{"compound": "tetragonal intermetallic RuIn2", "space_group": "P4/mmm", "system": "substitutional cadmium impurity at the indium site (CdIn), 1 in 16", "method": "r2SCAN meta-GGA", "substitutional energy [eV]": 0.35}
{"compound": "Ru2Co5", "system": "(0001) film, about 14 Å thick ({111} on the underlying cubic axes), with Fe for the outermost Ru", "method": "DFT (PBEsol)", "electron work function [eV]": 4.74}
{"compound": "orthorhombic tantalum titanium chromium phosphide (Ta2TiCr3P3)", "space_group": "Amm2", "method": "optB88-vdW", "heat of formation [eV per atom]": -0.74}
{"compound": "orthorhombic Cs4Mg2Pb2AsP3", "space_group": "Fmm2", "method": "WC", "remark": "doubtful: it includes the strain energy of another functional's geometry", "formation energy referenced to the P-4m2 phases of Cs2MgPbP2 and Cs2MgPbAs2 [meV per atom]": 1.683}